DFT results

[rSCAN] NbGe₂ (I4/mmm), using the WGe₂ cell parameters: DOS within ~0.2 eV of E_F = 0.281 states/eV per atom, avg. Fermi velocity v_F = 7.553 10⁵ m/s